{"compound": "Ge–H bond cleavage by F⁻ in the germanium cluster model Ge(GeH3)2F–H in aqueous solution", "system": "with 3 extra explicit water molecules and 1 M etchant, via an associative route", "method": "r2SCAN-D4/SMD//B3LYP-D4", "remark": "this method missed its lab check; ωB97M-V's barriers for Ge and SiGe are far above those from measured etch rates", "Gibbs energy barrier at 25 °C (largest rise from the reactants or any minimum reached first) [kJ/mol]": 135.0, "log10 of the Eyring rate per bond in s⁻¹ (25 °C, 1 mol/L of etchant)": -10.9}
{"compound": "free-standing Hf0.5Zr0.5O2 slab (parent phase: polar orthorhombic Pca21, orientation: (111), cation layers: 5)", "system": "polar c axis, layer-by-layer Hf/Zr ordering, 1 adsorbed H2O per face per 45 Å² surface unit cell", "method": "r2SCAN+rVV10", "remark": "not checked against measurements", "mean bond length of OH bound to 1 cation (at the polarization's positive face) [Å]": 2.03, "mean Bader charge of OH bound to 1 cation (at the polarization's positive face) [e]": -0.66, "mean bond length of OH bound to 2 cations (at the polarization's positive face) [Å]": 2.17, "mean Bader charge of OH bound to 2 cations (at the polarization's positive face) [e]": -0.70}
{"compound": "dehydrated amorphous SiO2 with 1.4 free OH groups per nm² and strained, exposed Si atoms", "system": "reaction Ge2H6 → GeH3* + GeH3* (opening one of the surface's Si-O bonds), 1.45 nm² of surface per supercell", "method": "HSE06-D3(BJ)//r2SCAN+rVV10", "remark": "not checked against measurements; one patch of a glass that a learned potential made; the slab has a lower form", "reaction energy (from the separated reactants to the adsorbed products) [eV]": -0.66}
{"compound": "3-monolayer-thick WSe2 film stacked AbA/BcB/CbC from bottom to top", "system": "sites labeled bottom to top, uppercase for anions and lowercase for cations", "method": "optB86b-vdW", "remark": "not checked against measurements", "mean electrostatic potential at layer 2's atoms minus layer 1's (from the bottom) [mV]": -40.2, "mean electrostatic potential at layer 3's atoms minus layer 2's (from the bottom) [mV]": -9.8}
{"compound": "H-H bond scission in adsorbed H2 to give 2 H* on Ru(0001) precovered by 7.9 H nm⁻²", "system": "slab area 1.02 × 10⁻¹⁴ cm² per cell", "method": "rev-vdW-DF2", "remark": "not checked against measurements", "reaction energy (each species adsorbed separately) [eV]": -0.66}
{"compound": "amorphous In-Ga-Zn oxide (In:Ga:Zn = 2:1:3)", "system": "In atom (bonded to 6 O; to 5 O without the defect; 3.57 Å from the defect) at interstitial H (charge -1; as a hydroxyl; nearest metals Zn at 2.4 Å, Ga at 2.5 Å, In at 2.7 Å, In at 2.7 Å and In at 2.7 Å)", "method": "HSE06 on r2SCAN geometries", "remark": "such values missed their lab check, which had only other elements; a learned potential made the glass; metals trap two of the electrons, and in HSE06 such forms are almost never as stable as charge +1; includes a lasting rearrangement of the glass", "quadrupole coupling C_Q of ¹¹⁵In [MHz]": -76}
{"compound": "gas-phase reaction MoCl2(OH)3 → MoCl(OH)3 + Cl", "method": "PBE0-D3(BJ)", "Mo-Cl distance to the leaving ligand in the reactant [Å]": 2.407, "total Wiberg-Mayer bond order to the leaving ligand": 0.58, "relaxed force constant of the bond that breaks [N/m]": 124, "Bader charge on the leaving ligand in the reactant [e]": -0.63, "electronic dissociation energy to unrelaxed fragments [kJ/mol]": 351}
{"compound": "elementary step CH3CH2OH* → CH3CH2O* + H* on F-covered Mo(110) with 10.7 preadsorbed F atoms per nm²", "system": "slab area 1.12 × 10⁻¹⁴ cm² per cell", "method": "harmonic transition-state theory on r2SCAN+rVV10//rev-vdW-DF2", "remark": "the same calculation in rev-vdW-DF2 missed its lab check on clean surfaces' barriers; the layer has a lower arrangement that the search missed; the barrier may be too high, as the path starts above the reactants' lowest state; any barrier to entering the layer is left out", "log10 of the reaction probability per collision from the gas (300 °C, if the layer doesn't block it)": 0.0}
{"compound": "gas-phase dissociative electron attachment e⁻ + c-C2H4O → C2H3O (SMILES [CH]1CO1) + H⁻", "system": "parent molecule: ethylene oxide", "method": "B2GP-PLYP-D3(BJ)//ωB97X-D3(BJ)", "remark": "not checked against measurements", "thermochemical threshold energy at 0 K [eV]": 3.82}
{"compound": "dissociation of adsorbed SiHBr3 into SiHBr2* and Br* on Si-terminated NbSi2(10-12)", "method": "harmonic transition-state theory on RPBE//rev-vdW-DF2", "remark": "a lower path, on which other bonds change too, may exist; further bonds break past the saddle", "log10 of the backward rate constant in s⁻¹ (300 °C, per site at unit coverages)": 0.5, "log10 of the reaction probability per collision from the gas (300 °C)": -11.2}
{"compound": "gas-phase dissociation InMe(tBu)⁺ → InMe + tBu⁺", "method": "ωB97M-V//ωB97X-D3(BJ)", "remark": "not checked against measurements", "dissociation energy at 0 K [eV]": 1.60}
{"compound": "InGaZnO4 in the amorphous phase", "system": "O atom (neighbours Ga at 2.05 Å (which has 6 O), In at 2.11 Å (6 O), In at 2.15 Å (3 O), In at 2.25 Å (5 O); 2.14 Å from the defect) at an O vacancy (charge 0; the missing O was bonded to 3 In and 1 Ga; nearest metals In at 1.7 Å, In at 2.2 Å, Ga at 2.2 Å, In at 2.3 Å and Ga at 3.5 Å)", "method": "LAK on r2SCAN geometries", "remark": "such values missed their lab check; a learned potential made the glass; it may ionize in a larger cell", "quadrupole coupling C_Q of ¹⁷O [MHz]": 0.94, "field-gradient asymmetry η": 0.30}
{"compound": "dimolybdenum nitride", "space_group": "I41/amd", "system": "unsupported Ø 0.8 nm nanowire with [100] axial orientation, made, 18 atoms per unit cell, composition Mo12N6, T = 300 K, transport along the wire axis", "method": "PBEsol + non-self-consistent spin-orbit coupling on rescaled r2SCAN geometries", "remark": "not checked against measurements; partly reconstructed from the ideal cut", "ballistic conductance [G₀]": 3.92, "ballistic conductance per cross-sectional area [×10¹⁵ S/m²]": 0.609, "ratio to the bulk's ballistic conductance per area": 0.647, "ratio to the bulk's conductivity (at the same constant relaxation time)": 0.662}
{"compound": "gas-phase reaction Mo(EtCp)(CO)2(NO) + NH3 → Mo(NH2)(CO)2(NO) + EtCpH", "method": "ωB97M(2)//PBE0-D3(BJ)", "remark": "not checked against measurements", "reaction enthalpy at 298 K [kJ/mol]": 235.5}
{"compound": "aqueous cleavage of the Si-O bond of Si(CH2NH2)(OH)2-OSiH3 (a cluster model of a low-k film or a silane's monolayer) by HF", "system": "with 3 extra explicit water molecules and 1 M etchant, via an associative route", "method": "PBE0-D3(BJ)/SMD//B3LYP-D4", "remark": "this method missed its lab check; the change with temperature is unreliable", "log10 of the Eyring rate per bond in s⁻¹ (80 °C, 1 mol/L of etchant)": 4.9}
{"compound": "diamond cubic elemental silicon", "system": "Al–F defect pair (Al_{Si}–F_{i}), charge 0, C1 symmetry, atom: the defect's F, with 1 Si and 1 Al as neighbours", "method": "r2SCAN", "single-atom (Einstein) wavenumber (stiffest axis, with all other atoms held) [cm-1]": 645, "single-atom (Einstein) wavenumber (middle axis, with all other atoms held) [cm-1]": 117, "single-atom (Einstein) wavenumber (softest axis, with all other atoms held) [cm-1]": 109}
{"compound": "the aqueous reaction HF + C6H15FSi4 (SMILES F[Si]12C[SiH]3C[SiH](C[SiH](C3)C1)C2) → C6H16F2Si4 (SMILES C[SiH]1C[SiH]2C[SiH](C1)C[Si](F)(F)C2)", "system": "undissociated molecules at 1 mol/L in pure water, no explicit solvent", "method": "DLPNO-CCSD(T)/CBS//B3LYP-D4 plus ωB97M-V/SMD solvation", "remark": "checked against only a few measurements; the continuum hydrates HF too weakly", "Gibbs energy of reaction at 25 °C [kJ/mol]": -95.2}
{"compound": "S substituting for Al at the Σ5 (310)[001] symmetric tilt grain boundary in θ-CuAl2", "system": "one solute atom per 0.91 nm²", "method": "r2SCAN", "remark": "not checked against measurements", "Rice-Wang change in the work of separation per solute atom (negative if embrittling) (solute at its most stable site on either fracture surface) [eV]": -1.09, "change in the work of separation per area (solute at its most stable site on either fracture surface) [J/m²]": -0.19, "free-surface segregation energy from a substitutional site in bulk CuAl2 (negative if bound) (solute at its most stable site on either fracture surface) [eV]": -2.11}
{"compound": "free pair of neutral lithium and mercury atoms", "system": "unrestricted formalism, lowest electronic state obtained", "method": "scalar-relativistic r2SCAN", "net number of unpaired spins (0.125 Å apart)": 3, "net number of unpaired spins (0.15 Å apart)": 3, "net number of unpaired spins (0.2 Å apart)": 3, "net number of unpaired spins (0.25 Å apart)": 3, "net number of unpaired spins (0.3 Å apart)": 3, "net number of unpaired spins (0.35 Å apart)": 1}
{"compound": "cyclo[CCH(O)CH2CH2CCHCH2CH2]* + O* → cyclo[CCH(O)CH2CH2CCHCH2CH]* + OH* on Ir(111)", "method": "harmonic transition-state theory on RPBE//rev-vdW-DF2", "log10 of the forward rate constant in s⁻¹ (200 °C, per site at unit coverages)": 3.6, "log10 of the forward rate constant in s⁻¹ (300 °C, per site at unit coverages)": 5.3, "log10 of the forward rate constant in s⁻¹ (400 °C, per site at unit coverages)": 6.5, "log10 of the backward rate constant in s⁻¹ (300 °C, per site at unit coverages)": 2.1}
{"compound": "amorphous oxide with a metal composition of In:Ga:Zn = 5:1:3", "system": "O atom (bonded to 4 In; 3.65 Å from the defect) at an O vacancy (charge +2; the missing O was bonded to 4 In; nearest metals In at 2.2 Å, In at 2.4 Å, In at 2.4 Å, In at 2.4 Å and Zn at 3.6 Å)", "method": "r2SCAN", "remark": "such values missed their lab check; a learned potential made the glass", "quadrupole coupling C_Q of ¹⁷O [MHz]": -2.07, "field-gradient asymmetry η": 0.35}
{"compound": "free pair of neutral neon and phosphorus atoms", "system": "lowest electronic state found, relative to the separated-atom limit", "method": "scalar-relativistic PBE0", "remark": "not checked against measurements", "interaction energy (1.4 Å apart) [eV]": 6.742, "interaction energy (1.5 Å apart) [eV]": 5.064, "interaction energy (1.6 Å apart) [eV]": 3.968, "interaction energy (1.8 Å apart) [eV]": 2.761, "interaction energy (2 Å apart) [eV]": 1.533, "interaction energy (2.2 Å apart) [eV]": 0.820}
{"compound": "Si30C10O55H30 supercell representing OSG (SiCOH) with 1 terminal methyl per 3 Si", "system": "one CO2 molecule", "method": "PBE0-D3(BJ) on r2SCAN+rVV10 geometries", "remark": "not checked against measurements; the glass is a bond-switching model; in some cells one of the path's saddles is unconfirmed, so the barrier may be too low", "barrier to permeation (highest point of the easiest path through the glass, relative to the free gas, median over 5 cells) [eV]": 0.34, "barrier to diffusion (highest point of the easiest path through the glass, relative to the lowest site, median over 5 cells) [eV]": 0.71}
{"compound": "free pair of neutral rhodium and mercury atoms", "system": "lowest state found, V(r)/(Z_1Z_2e²/4πε_0r)", "method": "scalar-relativistic r2SCAN", "remark": "not checked against measurements", "screening function (2.6 Å apart)": -2.65e-05}